r2SCAN+rVV10 with HSE06 band edges run on 1L-WSe2 in contact with In(101) (remark: this method failed a lab check: a barrier's change between two contacts, against spectra) finished: barrier height ΦBn = 0.485 eV, barrier height ΦBp = 1.26 eV
r2SCAN with HSE06 band edges run on Tl on AlGaSb2(001) (remark: this method failed a lab check: a barrier's change between two contacts on one III–V crystal; this method failed a lab check: a barrier's change between two nitrides or other such compounds on Si or Ge) finished: barrier height ΦBn = 0.653 eV, barrier height ΦBp = 0.195 eV
r2SCAN+rVV10 with HSE06 band edges run on tetragonal Pt2Si(101) on a cubic ZnS(110) substrate (remark: this method failed a lab check: a barrier's change between two metals on one substrate) finished: barrier height ΦBn = 1.80 eV, barrier height ΦBp = 1.60 eV
r2SCAN+rVV10 with HSE06 band edges run on Fm-3m Co2FeAl(100) on C2/m Al2O3(100) (remark: this method failed a lab check: a barrier's change between two metals on one substrate) finished: barrier height ΦBn = 1.84 eV, barrier height ΦBp = 4.80 eV